Computed values

Formula & Case & Method & Remark & Result \\
\hline
hexagonal La$_{2}$O$_{3}$ & hafnium-fluorine pair (Hf$_\text{La}$–F$_\text{O}$), global-minimum configuration found for each charge state & HSE06 & the supercell may bias an open shell's anisotropy; not checked against measurements & change in formation energy at a hydrostatic volume change of -1.5% (charge -1, Fermi level at the valence band top) 19 meV; change in formation energy at a hydrostatic volume change of +1.5% (charge -1, Fermi level at the valence band top) -43 meV; change in formation energy at +2% biaxial strain in the (001) plane (charge -1, Fermi level at the valence band top) -276 meV; change in formation energy at -1% strain under uniaxial stress along [100] in the most favourable orientation (charge -1, Fermi level at the valence band top) -67 meV; change in formation energy at +1% strain under uniaxial stress along [100] in the most favourable orientation (charge -1, Fermi level at the valence band top) -94 meV \\
fluorinated ($\bar{1}$11)-oriented slab of monoclinic HfO$_{2}$ with 18.3 × 10¹⁴ fluorine atoms per cm² & ligand transfer F* + SiBr4 → Br* + SiFBr3, which hands Br to a top Hf atom (originally bonded to 5 F and 3 O), 1.31 nm² surface cell & r2SCAN+rVV10 & the starting site has a lower form; the surface is metastable, as it has a lower form & zero-point correction to the activation barrier (from the adsorbed state) -0.01 eV; zero-point correction to the transition-state energy (relative to the separated reactants) 0.00 eV; zero-point correction to the adsorption energy before reaction 0.01 eV \\